Simulation summary

With r²SCAN, we obtain for rhombohedral Cr3Cu2S8Sb (R-3m, #166) a magnetization M of 0.0 Bohr magnetons per atom. With HSE, we obtain for tetragonal HfN2Sr (P4/nmm, #129) a magnetization M of 0.0 Bohr magnetons per atom. With GGA-PBE, we obtain for rhombohedral BiISr2 (R-3m, #166) a magnetization M of 0.0 Bohr magnetons per atom. Calculations on hexagonal BaIn2Rh3 (P6/mmm, #191) with r²SCAN yield a magnetization M of 0.0 Bohr magnetons per atom.